rutile TiO2 with 2 Zr for Ti in 8 formula units, one quasi-random cell, stress-free, space group P1, the ideal rutile cell's axes a ≤ b
functional: DFT (LDA)
remark: the same calculation in PBEsol on the r2SCAN+rVV10 structure missed its lab check
optical dielectric constant ε_opt (E ∥ a): 6.63
ε^∞_bb: 6.64
optical-frequency dielectric constant for E ∥ c: 7.75

the aqueous cleavage of the Si-N bond of Si(NH2)3-NH2 (a cluster model of silicon nitride) by F⁻ with NH4⁺, 3 further explicit waters, etchant at 1 mol/L, its parts already together, associative path
functional: ωB97M-V/SMD//B3LYP-D4
remark: this method missed its lab check; ωB97M-V's Si-N barriers are far below those from measured etch rates
ΔG‡(25 °C, largest rise from reactants or any earlier minimum): 38.3 kJ mol⁻¹
log10 of the pseudo-first-order Eyring rate constant per bond in s⁻¹ at 25 °C and 1 mol/L preassociated etchant: 6.1

Mo(110) with adsorbed SiHCl3
functional: rev-vdW-DF2
remark: some starts fell apart, so it may be short-lived
d_min(Cl–Mo), adsorbate Cl to surface Mo: 2.75 Å
largest Cl-Si bond length inside the adsorbate: 2.07 Å
Si–H bond length in the adsorbate: 1.48 Å

surface step MoCl4* + H* ⟶ MoCl3* + HCl* on Mo3Si(110) terminated by Si
functional: rev-vdW-DF2
remark: this method puts whole depositions too far uphill
reaction energy at infinite separation of the adsorbed species: 0.41 eV

Cu(111) with adsorbed SiCl4
functional: optB88-vdW//rev-vdW-DF2
remark: the same calculation in rev-vdW-DF2 missed its lab check
ΔE_ads (negative for stable adsorption): -0.51 eV
formation energy E_f with respect to gaseous HCl, SiH4 and H2: -3.77 eV

AlMe3 adsorbed on fluorinated anatase TiO2(001), with 4.7 terminal F per nm², coverage 0.78 per nm², intact
functional: ωB97M-V//r2SCAN+rVV10
remark: not checked against measurements; the real surface's reconstruction is left out; at best metastable, as a reacted form is lower in r2SCAN+rVV10
E(adsorbate/surface) − E(surface) − ½E(Al2Me6): -0.92 eV

F2 adsorbed on Ge(100)-(2×1), with one Cl on each dimer atom, coverage 0.78 per nm², reacted: split into 2 × F (on Ge), 1 F-F bond opened
functional: RPBE-D3//r2SCAN+rVV10
remark: not checked against measurements; other products may be lower
reactive chemisorption energy, gas-phase reference (negative = exothermic): -5.72 eV

supported Al_6 cluster on bare MgO(100), unreacted on the surface
functional: r2SCAN+rVV10
remark: this method missed its lab check
energy of the heaped or upright form less the flat-lying form: 0.01 eV

amorphous Ga2O3, Ga atom (bonded to 4 O; 3.44 Å from the defect) at an O vacancy holding one H (charge -1; as H on metal; the missing O was bonded to 3 Ga; nearest metals Ga at 1.6 Å, Ga at 1.9 Å, Ga at 2.4 Å, Ga at 3.2 Å and Ga at 3.5 Å)
functional: DFT-r2SCAN
remark: such values missed their lab check; a learned potential made the glass; metals trap two of the electrons, and in HSE06 such forms are almost never as stable as charge +1
NQCC C_Q for Ga-71: 19.4 MHz
quadrupole asymmetry parameter η: 0.09

gas-phase reaction [AgEt]2 → 2 AgEt
functional: ωB97M(2)//PBE0-D3(BJ)
remark: not checked against measurements
enthalpy of dissociation at 298 K: 80.5 kJ mol⁻¹

m-hafnium oxide, copper at an interstitial site (Cu(i)), N↑ − N↓ equivalent to 1 μB at q = 0 and 0 μB at q = -1
functional: DFT-HSE06
remark: one charge is never the lowest (negative U); such energies were too low in their lab check
vertical transition energy for radiative electron capture, initial charge state 0: 0.05 eV
vertical optical transition energy for electron ionization at q = -1: 2.00 eV

ScNi4Sn (F-43m, cubic), crystal structure from r2SCAN
functional: DFT-r2SCAN
mean Fermi velocity vF: 2.80 ×10⁵ m/s